DFT results

Task: estimate the PBEsol on rescaled r2SCAN geometries result for a free-standing 1.24 nm diameter [110] nanowire of Ir (Fm-3m) (23 atoms per repeat) (remark: this method missed its lab check on elements' work functions).
Answer: work function 5.38 eV

Task: estimate the ωB97M-V//PBE0-D3(BJ) result for the gas-phase reaction W(CO)5(SMe2) → W(CO)4(SMe2) + CO (remark: this method missed its lab check).
Answer: bond dissociation enthalpy, ΔH_298 169.0 kJ mol⁻¹, reaction Gibbs free energy at 298 K and 1 bar 122 kJ mol⁻¹, reaction Gibbs free energy at 500 K and 1 bar 89 kJ mol⁻¹ and reaction Gibbs free energy at 700 K and 1 bar 57 kJ mol⁻¹